Simulation summary

monoclinic Mg3Al2P4 (C2/c) by r2SCAN => average distance from the Mg site to its first coordination shell 2.996 Å